Calculated properties

With HSE06 + Boltzmann transport with a constant mean free path, we obtain for L12 NbRu3 in Pm-3m (r2SCAN structure) (remark: the same calculation in r2SCAN missed its lab check) a nH(295 K) from the magnitude of the mean Hall coefficient of 8.44 ×10²² cm⁻³ and a Hall mobility at 295 K normalized to a 1 nm mean free path of 1.50 cm²/Vs.
With r²SCAN+rVV10 on rescaled rev-vdW-DF2 geometries, we obtain for Al substituting for one Ti atom 4.2 Å beneath the Si-terminated (021) surface of C49-TiSi2 (axes a < c < b) (remark: the same calculation in rev-vdW-DF2 missed its lab check on pure metals; the real surface would probably be partly covered by its own adatoms) a substitution energy E_sub (Al on the Ti site, elemental solid reference states) of 3.70 eV.
Calculations on CCHCO* dissociation into CHC* and CO* on Ir(111) with 4.8 preadsorbed CH3C per nm² (1.03 nm² cell) with r²SCAN+rVV10//rev-vdW-DF2 (remark: not checked against measurements) yield a reaction energy with each species adsorbed separately of -0.17 eV.
With r²SCAN+rVV10, we obtain for tetrakis(tert-butoxo)hafnium adsorbed on a full inhibitor layer of bis(dimethylamino)dimethylsilane (bound by SiMe2(NMe2)2 → SiC4H12N* + C2H6N*; 1.3 per nm²) on clean W(110) surface (1.48 nm² cell) (remark: not checked against measurements) a molecular adsorption energy, E(surface + molecule) − E(surface) − E(molecule) of -0.92 eV.
Calculations on the attack of H3PO4(aq) that breaks the Si–N bond of SiF3-NHSiH3 (a cluster representing silicon nitride) (3 further explicit waters, etchant at 1 mol/L, associative path) with B3LYP-D4/C-PCM (remark: this method missed its lab check; ωB97M-V's Si-N barriers are far below those from measured etch rates) yield a rise in G at 25 °C evaluated between the same two points as the ωB97M-V barrier of 45.7 kJ/mol.
Calculations on the reaction MoO(OH)Cl2* + H* → MoOCl2* + H2O* on Mo(111) with harmonic transition-state theory on rev-vdW-DF2 (remark: this method missed its lab check on barriers; the saddle is only one stage's, and another may be higher; DFT didn't follow the whole path) yield a log10 of the forward rate constant in s⁻¹ at 200 °C, per site at unit coverages of -5.9, a log10 of the forward rate constant in s⁻¹ at 300 °C, per site at unit coverages of -2.5, a log10 of the forward rate constant in s⁻¹ at 400 °C, per site at unit coverages of -0.2 and a log10 of the reverse reaction rate per site in s⁻¹ at unit coverages and 300 °C of 5.5.
Calculations on the band of the skeletal bend at N bonded to two C and Hf (mixed with the motion of the slab's own bonds; skeletal bend at Hf bonded to three N and two Si; 2 modes per cell) at the reacting site after the step Hf(NEtMe)4 → Hf(NEtMe)3* + NEtMe* on p(2×2) buckled-dimer reconstruction of clean Si(100) (1.2 nm² cell) with r²SCAN+rVV10 (remark: the product may have lower forms) yield an intensity-weighted harmonic frequency ΣI_iω_i/ΣI_i of 407 cm-1 and an ω_harm (D in place of H) of 360 cm-1.
Calculations on gaseous Ta(NMe2)5 (name: pentakis(dimethylamido)tantalum (PDMAT)) with ωB97X-D3(BJ) yield a Hirshfeld charge of the tantalum atom of 0.73 e, a lowest Hirshfeld group charge among the N(CH3)2 ligands of -0.16 e and a highest Hirshfeld charge on an NMe2 ligand of -0.11 e.
Calculations on a Ti_Hf center in zircon-type HfSiO4 (in its lowest form at each charge) with DD-r²SCAN (remark: not checked against measurements) yield a (0/−1) CTL above the VBM of 4.34 eV, a pressure coefficient of the energy separation from the VBM up to the (0/-1) level of 39 meV/GPa and a pressure dependence of the (0/-1) level depth below EC, d(EC − ET)/dP of -15 meV/GPa.
With transition-state theory on r²SCAN-D4//PBE0-D3(BJ), we obtain for the gas-phase reaction SbH2(nPr) → SbH + C3H8 (remark: not checked against measurements; the products need a change of spin) a log10 k_uni (s⁻¹) in the high-pressure limit at 200 °C of -5.5, a log10 k_uni (s⁻¹) in the high-pressure limit at 300 °C of -2.2 and a log10 k_uni (s⁻¹) in the high-pressure limit at 400 °C of 0.2.
Calculations on an O atom (bonded to 2 Ga and 1 Zn; 3.49 Å from the defect) at interstitial H (charge -1; as a hydroxyl; nearest metals Zn at 2.6 Å, Zn at 2.6 Å, Zn at 2.6 Å, Zn at 2.7 Å and Zn at 2.7 Å) in amorphous gallium zinc oxide with an atomic Ga:Zn ratio of 2:1 with LAK on r²SCAN geometries (remark: such values missed their lab check; a learned potential made the glass; metals trap two of the electrons, and in HSE06 such forms are almost never as stable as charge +1; includes a lasting rearrangement of the glass; the sign means little, as η is near 1) yield a C_Q(¹⁷O) of 4.19 MHz.
With r²SCAN+rVV10, we obtain for Hf0.5Zr0.5O2:Ca (Pca2₁, 3.12% cation-site substitution, 1.56% of O sites vacant for charge balance) ((001) film at +1% biaxial strain, one quasi-random Zr16Hf15CaO63 cell) an effective coordination number of oxygen of 3.4 and an average bond distance of O to its bonded neighbors of 2.144 Å.